Simulation summary

| crystal | symmetry | method | result |
|---|---|---|---|
| CeNi3 | R-3m | r²SCAN | D_calc 9.27 g/cc; energy above the lowest-energy combination of other phases 0 meV per atom; energy of cohesion 4.81 eV/atom; density of states at the Fermi energy 1.04 per eV per atom |
| PbHfO4 | P2/c | r²SCAN+rVV10 | D_calc 9.67 g/cc; energy of cohesion 5.95 eV/atom |
| Pt4TlAs4P2 | C2/c | r²SCAN | D_calc 10.84 g/cc; energy above the lowest-energy combination of other phases 54 meV per atom; energy of cohesion 4.43 eV/atom; density of states at the Fermi energy 0.30 per eV per atom |
| BaSm2MgO5 | P4/mbm | r²SCAN | D_calc 6.95 g/cc |
| KNa2CuO2 | I4/mmm | r²SCAN+rVV10 | D_calc 3.14 g/cc; energy above the lowest-energy combination of other phases 6 meV per atom; energy of cohesion 3.42 eV/atom |
| Pd8B | Pmmm | r²SCAN | D_calc 11.17 g/cc; energy above the lowest-energy combination of other phases 42 meV per atom; energy of cohesion 4.45 eV/atom; density of states at the Fermi energy 1.10 per eV per atom |
| CaTa3Mo2N4 | P21/m | GGA-PBE | D_calc 11.21 g/cc; energy above the lowest-energy combination of other phases 61 meV per atom; energy of cohesion 6.89 eV/atom; density of states at the Fermi energy 0.33 per eV per atom |
| RbCu2Si | R-3m | r²SCAN+rVV10 | D_calc 4.45 g/cc; energy above the lowest-energy combination of other phases 46 meV per atom; energy of cohesion 3.52 eV/atom; density of states at the Fermi energy 0.41 per eV per atom |